Calculated properties

| Crystal | Symmetry | Case | Method | Result |
|---|---|---|---|---|
| BaAu2Ga2 | P4/nmm | Al substituting for Ga (4-fold site), 1 in 16 | DFT-r2SCAN | electronic DOS in a window of about ±0.4 eV centered on the Fermi energy 0.517 states/eV per atom |
| AuSn5P4 | I4/mmm | (100) surface, 3.9 Å film | DFT-HSE06 | calculated E_g 0.00 eV |